PbZrP₂O₈ [P3̄m1] (lattice fixed to that of BaZrP₂O₈) was studied in DFT-PBEsol, where its lowest optical phonon at the zone centre (negative if imaginary) equals -82.96 cm⁻¹. Al₃NP₂ [P3m1] was studied in PET-MAD-S 1.6+D3(BJ) (machine-learned potential), where its lowest optical phonon at the zone centre (negative if imaginary) equals 100.5 cm⁻¹. MoRhPt2Al4 [P4mm] was studied in PET-OMat-S (machine-learned potential), where its lowest optical phonon at the zone centre (negative if imaginary) equals 66.35 cm⁻¹. Within PET-OMat-S (machine-learned potential), Ta₂NbMo₃C₃ [P3m1] is found to have a lowest optical phonon at the zone centre (negative if imaginary) of 50.42 cm⁻¹. Within DFT-PBEsol, Rb₂TlRhF₆ [Fm3̄m] is found to have a lowest optical phonon at the zone centre (negative if imaginary) of -70.76 cm⁻¹. orthorhombic RuB₂ (+1% equibiaxial strain in (100)) was studied in DFT-HSE06, where its lowest optical phonon at the zone centre (negative if imaginary) equals 151.3 cm⁻¹. Within Stillinger-Weber (force field), zinc-blende HgTe (-3% equibiaxial strain in (001)) is found to have a lowest optical phonon at the zone centre (negative if imaginary) of 172.2 cm⁻¹. Within DFT-PBEsol, CaIrAl₄Si₂ [P4/mmm] is found to have a lowest optical phonon at the zone centre (negative if imaginary) of 92.05 cm⁻¹, a resistivity from phonons at 300 K (in the basal plane) of 24.91 μΩ cm, a resistivity from phonons at 300 K (along c) of 45.59 μΩ cm, an electron-phonon coupling constant λ of 0.293 and an electrons' mean free path at 300 K of 11.39 nm. Ca₄Nb₂O₉ [P6₃/m] was studied in SevenNet-l3i5+D3(BJ) (machine-learned potential), where its lowest optical phonon at the zone centre (negative if imaginary) equals -69.46 cm⁻¹. ordered Cd₀.₅Hg₀.₅S [Pmc2₁] was studied in DFT-PBEsol, where its lowest optical phonon at the zone centre (negative if imaginary) equals 24.25 cm⁻¹, its mean lattice thermal conductivity at 300 K equals 1.991 W/(m K) and its mean lattice thermal conductivity at 300 K with a single isotope of each element equals 2.010 W/(m K). Within SevenNet-l3i5 (machine-learned potential), GdScO3 [Pnma] (+1% uniaxial strain along [100]) is found to have a lowest optical phonon at the zone centre (negative if imaginary) of 69.70 cm⁻¹. Within MACE-MPA-0 (machine-learned potential), Ag₂AuTlTiSe₄ [P4̄2m] is found to have a lowest optical phonon at the zone centre (negative if imaginary) of 14.67 cm⁻¹. Within DFT-PBEsol, YAuS₂ [R3̄m] is found to have a lowest optical phonon at the zone centre (negative if imaginary) of 62.66 cm⁻¹. InGaPSb [Pmm2] (uniaxial strain ε = +3% along [100]) was studied in vdW-DF2, where its lowest optical phonon at the zone centre (negative if imaginary) equals 31.65 cm⁻¹. Within DFT-r2SCAN, SrS [P6₃/mmc] is found to have a lowest optical phonon at the zone centre (negative if imaginary) of 79.56 cm⁻¹, a mean lattice thermal conductivity at 300 K of 7.579 W/(m K), a lattice thermal conductivity across the c axis at 300 K of 7.560 W/(m K), a lattice thermal conductivity along the c axis at 300 K of 7.618 W/(m K) and a mean lattice thermal conductivity at 300 K with a single isotope of each element of 7.623 W/(m K). Pb₂AlNbO₆ [Fm3̄m] (+2.4% shear, axes [001] and [110]) was studied in DFT-PBEsol, where its lowest optical phonon at the zone centre (negative if imaginary) equals -35.95 cm⁻¹, its mean electronic relative permittivity equals 6.875 and its long-wavelength refractive index (mean over directions) equals 2.622.